Computed values

Compound	Symmetry	System	Method	Remark	Result
α-cristobalite SiO2(101) slab with single (Q3) silanols at a coverage of 4.9 nm⁻²	-	Se atom (in C5H14OSbSeSi; bonded to Si and Sb) of the adsorbed product of the step O-Sb(OEt)2* + Se(SiMe3)2 → O-Sb(OEt)(Se(SiMe3))* + SiMe3(OEt) (earlier: Sb(OEt)3 binds at O-H and loses OEt as EtOH), at a coverage of 0.61/nm²	r2SCAN on r2SCAN+rVV10 geometries	the product may have lower forms	Bader charge of Se (ground state) -0.95 e
2H-MoS2	P6_3/mmc, hexagonal	C–Se complex (C_S–Se_S), 2H polytype, at the measured lattice, charge 0, atom: Se with 3 Mo at 2.55 Å, 1 C at 2.63 Å and 6 S at 3.22 Å, part of the defect	DFT (r2SCAN)	-	Bader charge of Se (ground state) -0.34 e
AlN	P6_3mc, hexagonal	cleavage along a (10-10) plane doped with Se at N sites, WZ structure, 1 Se per 4 primitive 2D cells (1.62 per nm²), cell charge q = 0, cut where the layer spacing is 1.79 Å, Al and N outermost on each face, Se on the cleaved face after relaxation	DFT (r2SCAN)	-	Bader charge of Se -1.51 e; shortest Se-Al distance 2.445 Å; height of Se above the outermost host atom 0.67 Å; magnetic moment of Se 0.00 μB
zinc-blende ZnSe	F-43m	Al on Zn's site next to In on Zn's site, charge 0, atom: Se with 2 Zn at 2.42 Å, 1 Al at 2.45 Å and 1 In at 2.83 Å, 2.4 Å from the defect	DFT (r2SCAN)	-	Bader charge of Se (ground state) -1.07 e; change in the Bader charge of Se (from the perfect crystal) -0.27 e